Computed values

Within N12, Al3CuNb2 [R-3m, no. 166] is found to have an elastic constant C44 of 148.3 GPa, a Poisson's ratio (Hill average) of 0.149, a longitudinal speed of sound in a polycrystal of 7.632 km/s, a transverse speed of sound in a polycrystal of 4.901 km/s and an elastic Debye temperature of 654.4 K.
HfRh4Ag2Si [P4/mmm] (on the lattice of HfRh4Zn2Si) was studied in PBEsol, where its calculated band gap equals 0.0 eV.
Within PET-OMat-S (machine-learned potential), MgAg2SnSe4 [I-42m] is found to have a formation energy of -0.5 eV per atom.
W3Ta2Nb3 [Immm, no. 71] was studied in HSE06, where its formation energy equals 0.0 eV per atom.
In3Pd2Y3 [P-62m, no. 189] (-1.6% biaxial strain in the (0001) plane) was studied in r2SCAN+D3(BJ) (remark: doubtful), where its energy relative to the unstrained cell equals 5.009 meV/atom.
Mo2TiSi3Ge3 [C2, no. 5] (+2.4% uniaxial strain along [010]) was studied in mBEEF, where its calculated band gap equals 0.0 eV.
Zn5Cu [Cmmm, no. 65] was studied in MACE-MPA-0 (machine-learned potential) (remark: without LO-TO splitting), where its highest zone-center phonon equals 156 cm⁻¹.
Within PBEsol, Co5Ni [Cmmm] is found to have a longitudinal speed of sound in a polycrystal of 6.484 km/s, a transverse speed of sound in a polycrystal of 3.508 km/s and an elastic Debye temperature of 534.0 K.
cadmium metagermanate (CdGeO3) [R-3c, no. 167] (on the lattice of ZnGeO3) was studied in TM, where its hole mass (harmonic mean over directions) equals 1.667 m_e.
VZrHfTe6 [R3, no. 146] was studied in rev-vdW-DF2, where its magnetic moment equals 0.2 μB per atom.
Within HSE06, PdPtCo2 [P4/mmm, no. 123] (spins alternating (100) planes) is found to have a density of states within about 0.4 eV of the Fermi level of 0.317 states/eV per atom and a largest spin moment on one atom of 2.447 μB.
Fe5Si [P-3m1, no. 164] (-1% biaxial strain in the (0001) plane) was studied in PBEsol, where its magnetic moment equals 1.5 μB per atom.
Within HSE06, SnEu2SeTe2 [Immm, no. 71] is found to have a magnetic moment of 2.3 μB per atom.
Within M05-2X, RhNiAgCl6 [P-31m, no. 162] is found to have a largest spin moment on one atom of 1.734 μB.
Within DD-r2SCANH, ruthenium tetroxide (RuO4) [C2/c, no. 15] (+2% biaxial strain in the (001) plane, other dimensions held) is found to have a calculated band gap of 4.9 eV.
Within HSE06, ordered Ga0.2Al0.8As [I-4m2, no. 119] is found to have a calculated band gap of 2.1 eV.